First-principles data

ordered CdS₀.₁Se₀.₅Te₀.₄ (P1, No. 1), neutral Cu interstitial, 40-atom simulation cell
functional: r²SCAN
largest atomic shift in the host crystal: 0.244 angstrom

Co2 Cu1 Y5 (Fmmm, No. 69), neutral B interstitial, 32-atom simulation cell
functional: r²SCAN
largest atomic shift in the host crystal: 1.901 angstrom

La3 S1 Sb2 (P3̄m1, No. 164), neutral native Sb interstitial, 24-atom simulation cell
functional: r²SCAN
largest atomic shift in the host crystal: 2.511 angstrom

Al9 Mg5 (R3̄m, No. 166), neutral native Mg interstitial, 56-atom simulation cell
functional: r²SCAN
largest atomic shift in the host crystal: 1.272 angstrom

Mg₂Ge (magnesium germanide) (P31m, No. 157), neutral H interstitial, 27-atom simulation cell
functional: r²SCAN
largest atomic shift in the host crystal: 0.193 angstrom

S1 Si1 U1 (P4/nmm, No. 129), neutral H interstitial, 24-atom simulation cell
functional: GGA-PBEsol
largest atomic shift in the host crystal: 0.194 angstrom

F6 In1 Pt1 (P1̄, No. 2), neutral Li interstitial, 32-atom simulation cell
functional: GGA-PBEsol
largest atomic shift in the host crystal: 0.566 angstrom

LaCoO₃ (lanthanum cobaltite) (R3̄c, No. 167), neutral vacancy on the O sublattice, 40-atom simulation cell
functional: r²SCAN
largest atomic shift in the host crystal: 0.184 angstrom

Br6 Ge1 Rb1 Sb1 (P312, No. 149), neutral F interstitial, 27-atom simulation cell
functional: GGA-PBEsol
largest atomic shift in the host crystal: 1.454 angstrom

Hf5Zn (P4/mmm), neutral Hf interstitial, 24-atom cell
functional: r²SCAN
largest atomic shift in the host crystal: 2.516 angstrom

Cs3 I5 Mn1 (I4/mcm, No. 140), neutral native I interstitial, 36-atom simulation cell
functional: r²SCAN
largest atomic shift in the host crystal: 1.700 angstrom

epsilon carbide (Fe₃C), neutral B interstitial, 24-atom simulation cell
functional: r²SCAN
largest atomic shift in the host crystal: 0.164 angstrom

Ag1 Cu1 Zr1 (P6̄m2, No. 187), neutral C interstitial, 36-atom simulation cell
functional: r²SCAN
largest atomic shift in the host crystal: 0.329 angstrom

Ca1 La2 Pt2 (P4/mbm, No. 127), neutral native Pt interstitial, 30-atom simulation cell
functional: r²SCAN
largest atomic shift in the host crystal: 0.531 angstrom

Cu2 Sc3 Zn3 (P6̄2m, No. 189), neutral He interstitial, 24-atom simulation cell
functional: r²SCAN
largest atomic shift in the host crystal: 0.545 angstrom

N3 Sc1 Y2 (Cmc2₁, No. 36), neutral Cu interstitial, 36-atom simulation cell
functional: r²SCAN
largest atomic shift in the host crystal: 0.260 angstrom

VMo5Ge2 (P-4m2), neutral Ge-on-Mo antisite (next to 2 V), 32-atom cell
functional: r²SCAN
largest atomic shift in the host crystal: 0.049 angstrom

Al8 Ir1 Rh2 (P1, No. 1), neutral N interstitial, 33-atom simulation cell
functional: r²SCAN
largest atomic shift in the host crystal: 0.611 angstrom

ordered RhZn₂Ge₀.₅Si₀.₅ (P6̄m2, No. 187), neutral native Ge interstitial, 32-atom simulation cell
functional: r²SCAN
largest atomic shift in the host crystal: 1.312 angstrom

N7 Nb3 Ti4 (C2/m, No. 12), neutral C interstitial, 42-atom simulation cell
functional: r²SCAN
largest atomic shift in the host crystal: 1.111 angstrom

Li2 Mn1 O6 Te1 (C2, No. 5), neutral native Li interstitial, 30-atom simulation cell
functional: r²SCAN
largest atomic shift in the host crystal: 1.475 angstrom

Sr3FeN3 (P63/m), neutral Li interstitial, 28-atom cell
functional: r²SCAN
largest atomic shift in the host crystal: 0.518 angstrom

Hf1 S2 Se2 Sn1 (C2, No. 5), neutral vacancy on the S sublattice (2-fold site), 24-atom simulation cell
functional: r²SCAN
largest atomic shift in the host crystal: 0.587 angstrom

ordered AgSn₀.₅Si₀.₅Te₂ (Fmm2, No. 42), neutral native Sn interstitial, 32-atom simulation cell
functional: r²SCAN
largest atomic shift in the host crystal: 2.010 angstrom

MoCoGe4 (Pmc21), neutral Mo interstitial, 24-atom cell
functional: r²SCAN
largest atomic shift in the host crystal: 1.371 angstrom

Hf4AuC2S (P-6m2), neutral Kr interstitial, 32-atom cell
functional: GGA-PBEsol
largest atomic shift in the host crystal: 1.809 angstrom

Ag3 Mn1 O8 P2 (P1̄, No. 2), neutral vacancy on the O sublattice (site 1 of 4), 42-atom simulation cell
functional: HSE06
largest atomic shift in the host crystal: 0.195 angstrom

Ag2 Cu1 Fr1 Se2 (C2/m, No. 12), neutral Ag antisite on the Cu site, 24-atom simulation cell
functional: r²SCAN
largest atomic shift in the host crystal: 0.237 angstrom

As1 La1 Sb1 Y1 (R3m, No. 160), neutral native Sb interstitial, 28-atom simulation cell
functional: r²SCAN
largest atomic shift in the host crystal: 3.209 angstrom

CsMnTe2 (P-1), neutral Li interstitial, 32-atom cell
functional: r²SCAN
largest atomic shift in the host crystal: 0.461 angstrom

Pt7 Sr3 Zn2 (C2/m, No. 12), neutral native Zn interstitial, 48-atom simulation cell
functional: r²SCAN
largest atomic shift in the host crystal: 0.940 angstrom

Hf3 N7 Zr4 (C2/m, No. 12), neutral H interstitial, 42-atom simulation cell
functional: r²SCAN
largest atomic shift in the host crystal: 0.168 angstrom